Computed values

K2PtC2 (space group P-3m1), -1% (0001) biaxial strain / PBEsol (remark: doubtful: the differences between the cells may be largely numerical noise or rounding) / hole effective mass (harmonic mean over directions): 0.467 m_0
h-BN, +2% (0001) biaxial strain / rev-vdW-DF2 (remark: doubtful) / hole effective mass (harmonic mean over directions): 1.198 m_0
HfZr2S6 (space group P-3m1), applied [1-100]–[11-20] shear of +0.75% / r²SCAN+D3(BJ) / hole effective mass (harmonic mean over directions): 0.787 m_0 / E_strain: 0.233 meV atom⁻¹ / shearing stress: 0.446 GPa
SnGeSi2O8 (space group Cmm2), -3% biaxial strain in the (001) plane, other dimensions held / r2SCAN / hole effective mass (harmonic mean over directions): 1.311 m_0 / E_strain: 33.19 meV atom⁻¹ / average in-plane stress (tensile positive): -20.16 GPa
GeSi2N4 (space group Cc), -2.25% biaxial strain in the (001) plane, other dimensions held / mBJ (remark: doubtful) / hole effective mass (harmonic mean over directions): 1.429 m_0
WS2, sheet, +0.5% biaxial strain in its plane / PBEsol / hole effective mass (harmonic mean over directions): 0.400 m_0 / E_strain: 0.739 meV atom⁻¹ / avg. in-plane σ2D (tension > 0): 0.920 N/m
GaAlAs2 (space group Cm) / LDA / hole effective mass (harmonic mean over directions): 0.181 m_0
Pb2HfTiO6 (space group Pmm2) / PBE (remark: doubtful) / hole effective mass (harmonic mean over directions): 0.539 m_0
Li4GeCO6 (space group C2) / r²SCAN+rVV10 / hole effective mass (harmonic mean over directions): 2.151 m_0
Cu3In2AlO6 (space group C2/m), +4.5% (010) biaxial strain / PBEsol (remark: doubtful: the gap is so narrow that the bands may be inverted) / hole effective mass (harmonic mean over directions): 1.325 m_0
RbCdF3 (space group Pm-3m), -1.5% (110) biaxial strain / WC (remark: doubtful) / hole effective mass (harmonic mean over directions): 0.931 m_0
Sb2Se3, 2D sheet, uniaxial strain εxx = +1%, x ∥ shortest lattice vector / PBEsol / hole effective mass (harmonic mean over directions): 0.841 m_0 / E_strain: 0.535 meV atom⁻¹ / in-plane uniaxial stress (+ tensile, − compressive): 0.455 N/m
HfZr3S8 (space group P1), -1.6% uniaxial strain along [100] / GFN1-xTB (tight binding) / hole effective mass (harmonic mean over directions): 0.691 m_0 / E_strain: 1.350 meV atom⁻¹ / stress along the uniaxial loading direction (positive for tension): -1.257 GPa
YAl2BN4 (space group Cm), 6 GPa / r²SCAN+rVV10 / hole effective mass (harmonic mean over directions): 0.779 m_0
Sc2InAl2N5 (space group R-3m), -2.4% (11-20) biaxial strain / PBE / hole effective mass (harmonic mean over directions): 0.624 m_0 / E_strain: 18.91 meV atom⁻¹ / average in-plane stress (tensile positive): -12.14 GPa
CaMnS2 (space group I41/amd) / PBE (remark: doubtful) / hole effective mass (harmonic mean over directions): 0.658 m_0 / largest local spin magnetic moment μ_spin: 4.282 Bohr magnetons
CdHgZn2S4 (space group P1), P1 atomic arrangement with 58% mixed pairs / PBEsol / hole effective mass (harmonic mean over directions): 0.264 m_0 / E_rel (reference: Cm ordering, 46% unlike pairs): -14.83 meV atom⁻¹
Cd5ZnS6 (space group R3), -3% (0001) biaxial strain, out-of-plane dimension fixed / PBE+D3(BJ) / hole effective mass (harmonic mean over directions): 0.371 m_0
GeBi3SbS7 (space group P3m1) / r2SCAN (remark: doubtful) / hole effective mass (harmonic mean over directions): 0.435 m_0
La2PbS4 (space group I-42d), -0.8% (110) biaxial strain / PBEsol (remark: doubtful) / hole effective mass (harmonic mean over directions): 0.834 m_0
Ge5SiP6 (space group Cm) / PBE+D3(BJ) (remark: doubtful: the gap is so narrow that the bands may be inverted) / hole effective mass (harmonic mean over directions): 0.252 m_0
GaVO4 (space group Cmmm) / PBE / hole effective mass (harmonic mean over directions): 1.925 m_0
Na2PtH4 (space group I4/mmm), +3% (100) biaxial strain, out-of-plane dimension fixed / PBE (remark: doubtful) / hole effective mass (harmonic mean over directions): 2.405 m_0
PbZnSSe (space group P3m1) / LDA (remark: doubtful: the gap is so narrow that the bands may be inverted) / hole effective mass (harmonic mean over directions): 0.178 m_0
Hf4S7Se (space group R3m) / PBE / hole effective mass (harmonic mean over directions): 0.499 m_0 / G_Hill: 28.72 GPa / polycrystalline Young's modulus (Hill): 70.14 GPa / C11: 82.61 GPa / C12: 22.41 GPa
Ga2ScAlO6 (space group R-3) / PBEsol / hole effective mass (harmonic mean over directions): 2.371 m_0 / G_Hill: 100.0 GPa / polycrystalline Young's modulus (Hill): 253.5 GPa / C11: 382.6 GPa / C12: 145.9 GPa
MgZn6O7 (space group Imm2), +2% (001) biaxial strain / PBE+D3(BJ) / hole effective mass (harmonic mean over directions): 0.546 m_0 / E_strain: 1.941 meV atom⁻¹ / average in-plane stress (tensile positive): 1.377 GPa
NaBiF6 (space group Fm-3m), on the lattice of NaSbF6 / PBEsol (remark: doubtful) / hole effective mass (harmonic mean over directions): 4.236 m_0
Ga4TeSe2S (space group P3m1), -1% [11-20] uniaxial strain / PBE+D3(BJ) (remark: doubtful: the gap is so narrow that the bands may be inverted) / hole effective mass (harmonic mean over directions): 0.252 m_0
monoclinic LiYO2, +2.4% (001) biaxial strain, out-of-plane dimension fixed / GLLB-SC (remark: doubtful) / hole effective mass (harmonic mean over directions): 1.682 m_0
Mg3SeTe2 (space group Imm2) / PBEsol (remark: doubtful) / hole effective mass (harmonic mean over directions): 0.757 m_0
CaV2O6 (space group C2/m), 1.5 GPa / r2SCAN / hole effective mass (harmonic mean over directions): 3.150 m_0